- wolframite InTaO4 (space group P2/c): SevenNet-0 (machine-learned potential) formation energy -2.4 eV/atom